DFT results

| Compound | Symmetry | System | lab value | Theory | E_f [eV/atom] |
|---|---|---|---|---|---|
| tetragonal LiNbNiO4 | P4322 | - | - | r2SCAN+U | -2.37 |
| cubic Ir3Mg3Si8 | F-43m | - | - | DFT (r2SCAN) | -0.48 |
| orthorhombic Br3CdIn | Pnma | - | - | r2SCAN+rVV10 | -0.93 |
| hcp Co | P63/mmc | no spin | Co (face-centered cubic, Fm-3m): formation enthalpy = 0.11 kcal/mol (298 K, relative to hexagonal Co) | DFT (r2SCAN) | 0.54 |
| tetragonal As2Ni2Sc | P4/nmm | - | - | DFT (r2SCAN) | -0.68 |
| tetragonal MgPd5S | P4/mmm | - | - | DFT (r2SCAN) | -0.45 |
| perovskite InO3Sm | - | - | - | r2SCAN+rVV10 | -2.85 |
| Pd5InSi | P4/mmm | - | - | DFT (r2SCAN) | -0.61 |
| orthorhombic CuIrY | Imma | - | - | r2SCAN+rVV10 | -0.59 |
| orthorhombic N4Zr3 | Pnma | - | - | hybrid DFT (HSE06) | -1.62 |
| orthorhombic Si2Y3Zn | Pnma | - | - | DFT (r2SCAN) | -0.73 |
| tetragonal Cu2MnSnTe4 | I-42m | - | - | DFT (r2SCAN) | -0.27 |
| tetragonal AlPSi2 | I-42d | - | - | hybrid DFT (HSE06) | -0.01 |
| orthorhombic Bi2Cs3In2 | Immm | - | - | r2SCAN+rVV10 | -0.46 |
| PbGa2Te4 | Cccm | - | - | r2SCAN+rVV10 | -0.40 |
| tetragonal CSi2ThW2 | P4/mmm | - | - | DFT (r2SCAN) | -0.44 |
| tetragonal Cd11S16SrZn4 | I-42m | - | - | r2SCANh | -0.94 |
| BaSnO2 | P21/c | - | - | DFT (r2SCAN) | -2.20 |
| tetragonal Ge2Th3 | P4/mbm | - | - | DFT (r2SCAN) | -0.75 |
| InTaS2 | P-6m2 | - | - | r2SCAN+rVV10 | -0.98 |
| Ir7Zn | Fm-3m | - | - | DFT (r2SCAN) | -0.04 |
| monoclinic N6ScZr4 | C2/m | - | - | DFT (r2SCAN) | -1.88 |
| monoclinic FeKMo2O8 | C2/c | - | - | r2SCAN+U | -1.98 |
| NiAuSn2 | P-3m1 | - | - | DFT (r2SCAN) | -0.20 |
| trigonal NO2Zr6 | P-31m | - | - | DFT (r2SCAN) | -1.77 |
| Magnéli phase O5V3 | P2/c | - | formation enthalpy = -1933 kJ/mol (298 K) | r2SCANh | -2.81 |
| orthorhombic Pb3TlY2 | Amm2 | - | - | DFT (r2SCAN) | -0.47 |
| tetragonal Al4MnPt2 | P4/mmm | - | - | DFT (r2SCAN) | -0.88 |
| orthorhombic CoGeV | Pnma | - | - | DFT (r2SCAN) | -0.28 |
| Pt4SeS3 | P-4m2 | - | - | DFT (r2SCAN) | -0.49 |
| Ge2TeSe | Pm | - | - | r2SCANh | -0.07 |
| monoclinic In5Ru2Zr4 | P2/m | - | - | DFT (r2SCAN) | -0.47 |